{"formula": "PbH2", "sg": "Fm-3m", "xc": "DFT-PBE", "remark": "doubtful", "DOS near EF (about ±0.2 eV) [states/eV per atom]": 0.127}
{"formula": "VNb3N4", "sg": "R-3m", "case": "at 15 GPa", "xc": "DFT (r2SCAN)", "calculated energy gap [eV]": 0.00}